An N atom (bonded to 2 C and Hf; one of 2 alike) of intact adsorbed Hf(NMe2)4 on Mo(110), with half a layer of O in threefold hollows (2×1) (coverage 0.89 per nm²) was studied in r2SCAN ΔSCF on r2SCAN+rVV10 geometries (remark: not checked against measurements; partly dissociated, with a bond stretched by over 18%; at best metastable, as a reacted form is lower), where its initial-state term of the nitrogen 1s core-level shift (CLS) after adding the adsorbate-free surface's work function, taking nitrogen bonded to 2 C and Hf in an isolated Hf[N(CH₃)₂]₄ molecule as zero equals 1.49 eV.

An N atom (bonded to 2 C and Hf) of intact adsorbed Hf(NEtMe)4 on bare Ru(0001) surface (adsorbed at an areal density of 0.63/nm²) was studied in r2SCAN ΔSCF on r2SCAN+rVV10 geometries (remark: not checked against measurements), where its initial-state part of the N 1s shift (relative to N bonded to 2 C and Hf in gaseous Hf(NEtMe)4, after adding the adsorbate-free surface's work function) equals 1.75 eV.

Within r2SCAN ΔSCF on r2SCAN+rVV10 geometries, an N atom (bonded to 2 C and Hf) of intact adsorbed Hf(NMe2)4 on bare, unpassivated (100) TiN (adsorbed at an areal density of 0.86/nm²) (remark: not checked against measurements) is found to have an initial-state term of the nitrogen 1s core-level shift (CLS) after adding the adsorbate-free surface's work function, taking nitrogen bonded to 2 C and Hf in an isolated Hf[N(CH₃)₂]₄ molecule as zero of 0.12 eV.

Within PBEsol ΔSCF on HSE06 geometries, an N atom (bonded to 2 Al at 1.89 to 1.92 Å and 2 Ga at 1.94 to 1.96 Å; 1.9 Å from the defect's centre; 1.3 Å into the Al0.25Ga0.75N from the interface at the metal face (0001) of Al0.25Ga0.75N) at an Al dangling bond (backed by three N) (charge 0; spin moment 1 μB; 0.7 Å into the Al0.25Ga0.75N from the interface at the metal face (0001) of Al0.25Ga0.75N) in a stack of Al0.25Ga0.75N capped with Si3N4 on its polar surfaces (remark: atoms' shifts narrowly missed their lab check; one small model of the interface) is found to have an initial-state term of the N 1s XPS chemical shift, measured from the mean peak position within the Al0.25Ga0.75N layer of the defect-free model of -0.19 eV and a core-hole screening term in the nitrogen 1s photoemission shift from the mean line inside the Al0.25Ga0.75N before the defect is introduced of 0.03 eV.

An N atom (in C6H18HfN3; bonded to 2 C and Hf) of the adsorbed product of the step Hf(NMe2)4 → Hf(NMe2)3* + NMe2* on bare W(110) surface (adsorbed at an areal density of 0.88/nm²) was studied in r2SCAN ΔSCF on r2SCAN+rVV10 geometries (remark: not checked against measurements; the product may have lower forms), where its initial-state term of the nitrogen 1s core-level shift (CLS) after adding the adsorbate-free surface's work function, taking nitrogen bonded to 2 C and Hf in an isolated Hf[N(CH₃)₂]₄ molecule as zero equals 1.79 eV.

Within r2SCAN ΔSCF on r2SCAN+rVV10 geometries, an N atom (bonded to N, and to Zn of the surface) of intact adsorbed N2O on clean surface of InGaZnO4 in the amorphous phase (adsorbed at an areal density of 0.86/nm²) (remark: not checked against measurements; one small patch, and a learned potential made the glass) is found to have a ΔBE_initial(N 1s) vs N bonded to N in gas-phase N2O of 1.78 eV.

Within r2SCAN ΔSCF on r2SCAN+rVV10 geometries, an N atom (in Cl2H2MoNO; bonded to 2 H and Mo; donating an H bond to O) of the adsorbed product of the step O-MoOCl3* + NH3 → O-MoOCl2(NH2)* + HCl (earlier: MoOCl4 binds at O-H and loses Cl as HCl) on α-cristobalite SiO2(101) with 4.9 Q³ silanols/nm² (adsorbed at an areal density of 0.61/nm²) (remark: not checked against measurements; the product may have lower forms) is found to have a N 1s BE shift, initial-state part (reference: N bonded to 3 H in gas-phase NH3) of 1.95 eV.

A surface N atom (bonded to 2 Si, and to F of the adsorbate; accepting an H bond from O; 1.4 Å below the adsorbate-free surface's top heavy atom) beside reacted F2 (split into HF (with H from the slab, with no bond to the surface) and F (on N)) on (0001)-oriented β-Si3N4 with surface concentrations of 6.0 × 10¹⁴ OH/cm² and 6.0 × 10¹⁴ NH/cm² (adsorbed at an areal density of 0.67/nm²) was studied in r2SCAN ΔSCF on r2SCAN+rVV10 geometries (remark: its lab check passed, but had no case like this; the surface is metastable, as it has a lower form; other products may be lower), where its initial-state part of BE(N 1s) − BE(substrate N 1s) equals 2.15 eV.

An N atom (bonded to 2 C and Si; one of 3 alike) of intact adsorbed SiH(NMe2)3 on bare Cu(111) surface (adsorbed at an areal density of 1.14/nm²) was studied in r2SCAN ΔSCF on r2SCAN+rVV10 geometries (remark: not checked against measurements), where its initial-state part of the N 1s shift (relative to N bonded to 2 C and Si in gaseous SiH(NMe2)3, after adding the adsorbate-free surface's work function) equals 1.72 eV.

Within r2SCAN ΔSCF on r2SCAN+rVV10 geometries, an N atom (bonded to 2 C and Hf) of intact adsorbed HfCp(NMe2)3 on clean C54-TiSi2(001) (adsorbed at an areal density of 0.64/nm²) (remark: not checked against measurements; the thin slab distorts; the surface is metastable, as it has a lower form; partly dissociated, with a bond stretched by over 18%) is found to have an initial-state part of the N 1s shift (relative to N bonded to 2 C and Hf in gaseous HfCp(NMe2)3, after adding the adsorbate-free surface's work function) of 0.65 eV.

An N atom (in F2N; bonded to 2 F, and to Ge of the surface) of reacted NF3 (split into F2N (on Ge) and F (on Si)) on Si0.5Ge0.5(100)-(2×1):H with one H per dimer atom (adsorbed at an areal density of 0.82/nm²) was studied in r2SCAN ΔSCF on r2SCAN+rVV10 geometries (remark: not checked against measurements; one random arrangement of the alloy; other products may be lower), where its N 1s BE shift, initial-state part (reference: N bonded to 3 F in gas-phase NF3) equals -4.27 eV.

Within r2SCAN ΔSCF on r2SCAN+rVV10 geometries, an N atom (bonded to 2 C and Hf; N-C 1.45 Å, N-Hf 2.09 Å) of intact adsorbed HfCp(NMe2)3 on Ir(111), with a quarter layer of O in fcc hollows (2×2) (coverage 0.98 per nm²) (remark: not checked against measurements) is found to have an initial-state part of the N 1s shift (relative to N bonded to 2 C and Hf in gaseous HfCp(NMe2)3, after adding the adsorbate-free surface's work function) of 1.75 eV.